Computed values

## initially bare Al(110), then modified (added Cl: 4.4 per nm²), recoil ejection of AlCl from the surface, kick along the outward normal to the group fragment of 1 Al and 1 Cl as a whole with ligands that it shared with its neighbours, which has 7 Al-Al, 1 Al-Cl and 1 Cl-Al bonds to the surface and whose Al lies 2.12 Å below the highest atom, 0.90 nm² cell at 0 K, one trajectory after a recoil of 3.208 eV
r²SCAN molecular dynamics results
force pulling the fragment of 1 Al and 1 Cl back (at 186.82 fs): 0.43 eV/Å
force pulling the fragment of 1 Al and 1 Cl back (at 241.36 fs): 0.16 eV/Å